AuSnPSe3 in P-1 by HSE06 -> calculated 1L band gap 1.59 eV
PbMgI4 in C2/m by r2SCAN+rVV10 -> calculated 1L band gap 3.12 eV, calculated monolayer direct band gap 3.45 eV, calculated monolayer band gap with spin-orbit coupling 2.42 eV
Y2Br5 in P2_1/m by r2SCAN+rVV10 -> calculated 1L band gap 0.72 eV, calculated monolayer direct band gap 0.88 eV
SiBiP in P3m1 by r2SCAN+rVV10 -> calculated 1L band gap 0.00 eV